According to rev-vdW-DF2, Al(dmap)Cl2 adsorbed on Al-terminated Ni2Al3(10-11) (dmap: 1-dimethylamino-2-propoxide) has a shortest bond from adsorbate Al to surface Al of 2.65 Å, a shortest bond from adsorbate O to surface Al of 1.89 Å, a shortest bond from adsorbate Cl to surface Al of 2.33 Å, a longest C-C bond length within the adsorbate of 1.53 Å, a Al-O bond length within the adsorbate of 1.91 Å and a C-O bond length within the adsorbate of 1.45 Å. According to rev-vdW-DF2, Al(CH3)3 adsorbed on Mo(110) with an Al precoverage of 14.3 nm⁻² (cell cross-section 1.12 nm^2) (remark: an adsorbed state may be short-lived) has a shortest bond from adsorbate Al to surface Al of 2.90 Å and a longest Al-C bond length within the adsorbate of 2.01 Å. According to rev-vdW-DF2, Al(CH2CHCH2)I2 on Al-terminated NiAl(100) has a shortest bond from adsorbate Al to surface Al of 2.51 Å, a shortest bond from adsorbate C to surface Al of 2.01 Å, a shortest bond from adsorbate I to surface Al of 2.73 Å, a Al-C bond length within the adsorbate of 1.99 Å, a longest C-C bond length within the adsorbate of 1.55 Å and a longest Al-I bond length within the adsorbate of 2.90 Å.